Relaxed structures from a DFT study of Si2H6 adsorbed on Rh(211) precovered with 5.6 Cl per nm²

They can include metastable forms and reference structures, such as a clean host or a free molecule. Learned potentials proposed many of the starting structures, and made any amorphous part.

A slab (Cl6H6Rh72Si2), relaxed in rev-vdW-DF2 with the first 36 atoms held:
86
Lattice="10.4379 0 0 -2.0876 10.227 0 0 0 27.5" pbc="T T F"
Rh 9.394 0.852 6
Rh 7.307 2.557 6
Rh 5.219 4.261 6
Rh 3.131 5.966 6
Rh 1.044 7.67 6
Rh -1.044 9.375 6
Rh 3.479 0 6.778
Rh 1.392 1.704 6.778
Rh -0.696 3.409 6.778
Rh 7.654 5.114 6.778
Rh 5.567 6.818 6.778
Rh 3.479 8.523 6.778
Rh 5.915 0.852 7.556
Rh 3.827 2.557 7.556
Rh 1.74 4.261 7.556
Rh -0.348 5.966 7.556
Rh 8.002 7.67 7.556
Rh 5.915 9.375 7.556
Rh 0 0 8.334
Rh 8.35 1.704 8.334
Rh 6.263 3.409 8.334
Rh 4.175 5.114 8.334
Rh 2.088 6.818 8.334
Rh 0 8.523 8.334
Rh 2.436 0.852 9.112
Rh 0.348 2.557 9.112
Rh 8.698 4.261 9.112
Rh 6.611 5.966 9.112
Rh 4.523 7.67 9.112
Rh 2.436 9.375 9.112
Rh 6.959 0 9.89
Rh 4.871 1.704 9.89
Rh 2.783 3.409 9.89
Rh 0.696 5.114 9.89
Rh -1.392 6.818 9.89
Rh 6.959 8.523 9.89
Rh 9.383 0.843 10.632
Rh 7.302 2.546 10.636
Rh 5.211 4.25 10.639
Rh 3.131 5.96 10.643
Rh 1.037 7.662 10.64
Rh -1.048 9.352 10.661
Rh 1.375 1.689 11.393
Rh 7.64 5.089 11.401
Rh 3.475 8.502 11.432
Rh 1.37 10.225 11.415
Rh 9.732 3.386 11.453
Rh 5.563 6.799 11.469
Rh 5.902 0.833 12.197
Rh 3.822 2.56 12.211
Rh 1.733 4.251 12.182
Rh -0.345 5.95 12.226
Rh 7.996 7.656 12.174
Rh 5.904 9.363 12.277
Rh 10.42 0.005 12.964
Rh 8.357 1.702 12.997
Rh 6.263 3.397 12.964
Rh 4.191 5.068 13.02
Rh 2.089 6.79 12.974
Rh -0.02 8.548 13.009
Rh 2.414 0.866 13.698
Rh 0.314 2.535 13.732
Rh 8.707 4.229 13.728
Rh 6.629 5.93 13.748
Rh 2.404 9.403 13.736
Rh 4.553 7.601 13.935
H 3.428 6.309 14.237
Rh 4.845 1.77 14.45
Rh 2.839 3.43 14.471
Rh 0.682 5.118 14.466
Rh -1.344 6.795 14.458
Rh 7.052 8.574 14.542
Rh 7.005 0.072 14.637
H 8.218 1.312 14.696
H 3.71 8.896 14.842
Cl 0.845 8.449 15.309
Cl 7.321 4.538 15.634
Cl 1.132 1.394 15.681
Cl 2.063 4.713 16.314
Si 4.538 7.258 16.305
Cl 5.844 1.196 16.471
Cl 8.279 7.87 16.483
Si 5.874 9.157 16.462
H 5.123 5.99 16.83
H 3.188 7.501 16.899
H 6.4 9.912 17.64

A slab (Cl6H6Rh72Si2), relaxed in rev-vdW-DF2 with the first 36 atoms held:
86
Lattice="10.4379 0 0 -2.0876 10.227 0 0 0 27.5" pbc="T T F"
Rh 9.394 0.852 6
Rh 7.307 2.557 6
Rh 5.219 4.261 6
Rh 3.131 5.966 6
Rh 1.044 7.67 6
Rh -1.044 9.375 6
Rh 3.479 0 6.778
Rh 1.392 1.704 6.778
Rh -0.696 3.409 6.778
Rh 7.654 5.114 6.778
Rh 5.567 6.818 6.778
Rh 3.479 8.523 6.778
Rh 5.915 0.852 7.556
Rh 3.827 2.557 7.556
Rh 1.74 4.261 7.556
Rh -0.348 5.966 7.556
Rh 8.002 7.67 7.556
Rh 5.915 9.375 7.556
Rh 0 0 8.334
Rh 8.35 1.704 8.334
Rh 6.263 3.409 8.334
Rh 4.175 5.114 8.334
Rh 2.088 6.818 8.334
Rh 0 8.523 8.334
Rh 2.436 0.852 9.112
Rh 0.348 2.557 9.112
Rh 8.698 4.261 9.112
Rh 6.611 5.966 9.112
Rh 4.523 7.67 9.112
Rh 2.436 9.375 9.112
Rh 6.959 0 9.89
Rh 4.871 1.704 9.89
Rh 2.783 3.409 9.89
Rh 0.696 5.114 9.89
Rh -1.392 6.818 9.89
Rh 6.959 8.523 9.89
Rh 9.382 0.845 10.645
Rh 7.303 2.544 10.642
Rh 5.207 4.255 10.645
Rh 3.128 5.953 10.643
Rh 1.032 7.664 10.644
Rh -1.048 9.362 10.642
Rh 1.376 1.681 11.405
Rh 7.639 5.089 11.404
Rh 3.463 8.499 11.403
Rh 9.733 3.393 11.456
Rh 5.557 6.803 11.458
Rh 1.38 10.214 11.455
Rh 5.915 0.852 12.187
Rh 3.821 2.559 12.214
Rh 1.74 4.261 12.188
Rh -0.354 5.968 12.212
Rh 8.002 7.669 12.189
Rh 5.909 9.376 12.213
Rh 8.343 1.69 13.019
Rh 6.253 3.401 12.978
Rh 4.168 5.1 13.023
Rh 2.078 6.809 12.977
Rh -0.008 8.51 13.019
Rh 8.34 10.218 12.979
Rh 2.447 0.821 13.716
Rh 0.306 2.529 13.727
Rh 8.713 4.228 13.714
Rh 6.568 5.937 13.73
Rh 4.532 7.638 13.718
Rh 2.39 9.35 13.722
Rh 7.033 0.044 14.491
Rh 4.875 1.754 14.465
Rh 2.86 3.458 14.495
Rh 0.698 5.163 14.463
Rh -1.316 6.864 14.492
Rh 6.957 8.566 14.468
Cl 1.38 1.616 15.705
Cl 7.655 5.001 15.703
Cl 3.42 8.44 15.69
Cl 6.413 1.561 16.204
Cl 2.225 4.987 16.21
Cl 8.498 8.39 16.206
H 5.525 6.747 16.963
H 4.434 3.437 17.988
Si 5.229 6.501 18.407
H 6.738 3.707 18.705
H 3.864 7.029 18.708
Si 5.343 4.208 18.888
H 6.226 7.254 19.226
H 4.932 3.965 20.303

A slab (Cl6H6Rh72Si2), relaxed in rev-vdW-DF2 with the first 36 atoms held:
86
Lattice="10.4379 0 0 -2.0876 10.227 0 0 0 27.5" pbc="T T F"
Rh 9.394 0.852 6
Rh 7.307 2.557 6
Rh 5.219 4.261 6
Rh 3.131 5.966 6
Rh 1.044 7.67 6
Rh -1.044 9.375 6
Rh 3.479 0 6.778
Rh 1.392 1.704 6.778
Rh -0.696 3.409 6.778
Rh 7.654 5.114 6.778
Rh 5.567 6.818 6.778
Rh 3.479 8.523 6.778
Rh 5.915 0.852 7.556
Rh 3.827 2.557 7.556
Rh 1.74 4.261 7.556
Rh -0.348 5.966 7.556
Rh 8.002 7.67 7.556
Rh 5.915 9.375 7.556
Rh 0 0 8.334
Rh 8.35 1.704 8.334
Rh 6.263 3.409 8.334
Rh 4.175 5.114 8.334
Rh 2.088 6.818 8.334
Rh 0 8.523 8.334
Rh 2.436 0.852 9.112
Rh 0.348 2.557 9.112
Rh 8.698 4.261 9.112
Rh 6.611 5.966 9.112
Rh 4.523 7.67 9.112
Rh 2.436 9.375 9.112
Rh 6.959 0 9.89
Rh 4.871 1.704 9.89
Rh 2.783 3.409 9.89
Rh 0.696 5.114 9.89
Rh -1.392 6.818 9.89
Rh 6.959 8.523 9.89
Rh 9.382 0.845 10.644
Rh 7.302 2.544 10.642
Rh 5.207 4.254 10.645
Rh 3.128 5.953 10.643
Rh 1.032 7.663 10.645
Rh -1.047 9.362 10.642
Rh 1.376 1.681 11.403
Rh 7.639 5.09 11.405
Rh 3.464 8.498 11.404
Rh 9.73 3.396 11.454
Rh 5.557 6.802 11.456
Rh 1.382 10.212 11.458
Rh 5.914 0.852 12.189
Rh 3.821 2.557 12.214
Rh 1.739 4.261 12.187
Rh -0.354 5.968 12.214
Rh 8.003 7.67 12.188
Rh 5.909 9.377 12.212
Rh 8.342 1.692 13.018
Rh 6.252 3.399 12.979
Rh 4.168 5.099 13.02
Rh 2.078 6.81 12.978
Rh -0.007 8.509 13.023
Rh 8.341 10.218 12.976
Rh 2.445 0.82 13.718
Rh 0.303 2.532 13.722
Rh 8.71 4.23 13.716
Rh 6.569 5.938 13.727
Rh 4.537 7.638 13.714
Rh 2.393 9.346 13.729
Rh 7.034 0.046 14.492
Rh 4.87 1.748 14.468
Rh 2.858 3.453 14.491
Rh 0.7 5.162 14.465
Rh -1.315 6.867 14.495
Rh 6.961 8.572 14.463
Cl 1.331 1.62 15.689
Cl 7.643 5.025 15.705
Cl 3.479 8.411 15.702
Cl 6.414 1.574 16.205
Cl 2.237 4.968 16.205
Cl 8.488 8.397 16.209
H 1.389 10.214 16.979
H 0.298 6.891 17.961
Si 1.079 9.953 18.418
H 1.797 0.247 18.709
H 2.593 7.16 18.707
Si 1.195 7.656 18.879
H 4.153 0.475 19.253
H 0.768 7.399 20.287
